Crystal	Symmetry	Case	Functional	Remark	me* [mₑ]	experimental value
Cu2NbVO6	R3, No. 146	-1.5% strain applied along the [0001] axis	EV93	doubtful	2.26	-
TeAsI	C2/m	-	vdW-DF3-opt1	-	0.20	-
Ba2In2O5	Ima2, No. 46	(001) biaxial strain, ε = +1%	r2SCAN meta-GGA	-	0.27	-
C14H8Se2	P21/c, No. 14	-	r²SCAN+D3(BJ)	-	2.16	-
C10H8ClNO2S	P-1	-	rVV10	doubtful	3.07	-
Ca2Ti2SnO8	C2/m, No. 12	-	r2SCAN meta-GGA	doubtful	2.23	-
ScSb3Se4Te2	-	isolated sheet, +3% in-plane uniaxial strain perpendicular to the shortest lattice vector, other dimensions fixed	DFT (PBEsol)	-	0.17	-
Na2PbI4	Imma, No. 74	-	DFT (PBEsol)	-	0.18	-
Hg2MgZn3S6	Pm, No. 6	-	vdW-DF-C09	-	0.12	-
GeHfO3	Pm-3m, No. 221	-	HSE06 hybrid DFT	-	0.30	-
Be3HgS4	P-43m, No. 215	-	DFT (PBEsol)	-	0.21	-
ScIn2Ga2N5	Immm, No. 71	-	DFT (PBEsol)	-	0.26	-
Sn5Ge3O8	P4mm, No. 99	(001) biaxial strain, ε = -0.75%	rev-vdW-DF2	-	0.28	-
FrAgSnCl2F4	C2, No. 5	(001) biaxial strain, ε = +1.6%	DFT (PBEsol)	-	0.62	-
WZ AlAs	-	+2% strain along the [0001] axis, no transverse cell relaxation	rSCAN	-	0.30	unstrained AlAs (zincblende, F-43m): electron mass 0.35 m_e (300 K)
Na2InAlTe4	I-4, No. 82	-	vdW-DF3-opt2	-	0.21	-